| compound | system | functional | remark | result |
|---|---|---|---|---|
| Cl_ad on the Si-terminated Mo₃Si(110) slab already carrying 11.8 N adatoms per nm² | 1.35 nm² cell | r2SCAN+rVV10//rev-vdW-DF2 | the same calculation in rev-vdW-DF2 missed its lab check on clean surfaces; the surface itself rearranges; the layer rearranges into a higher form than its reference, and a lower one may exist; the layer has a lower arrangement that the search missed; may include a further rebuilding of the surface | adsorbate binding energy (negative = attractive) -4.65 eV; ΔE_ads relative to the clean surface (positive = weaker adsorption) -1.30 eV |
| adsorbed HBr on bare amorphous HfO₂ | coverage 0.84 per nm², intact | rev-vdW-DF2//r2SCAN+rVV10 | not checked against measurements; one small patch, and a learned potential made the glass; at best metastable, as a reacted form is lower in r2SCAN+rVV10 | electronic adsorption energy ΔE_ads, exothermic negative -0.51 eV |
| AsH₃ on the hydroxylated (111) surface of cubic bixbyite Y₂O₃, 3.1 bridging OH nm⁻² | coverage 0.52 per nm², intact | RPBE-D3//r2SCAN+rVV10 | not checked against measurements | electronic adsorption energy ΔE_ads, exothermic negative -0.41 eV |
| Rh(acac)(cod) adsorbed on Rh(211) precovered with 7.3 CO per nm² | 1.78 nm² cell, acac: acetylacetonate, cod: 1,5-cyclooctadiene | optB88-vdW//rev-vdW-DF2 | the same calculation in rev-vdW-DF2 missed its lab check on clean surfaces | adsorbate binding energy (negative = attractive) -2.22 eV; ΔE_ads relative to the clean surface (positive = weaker adsorption) 1.24 eV |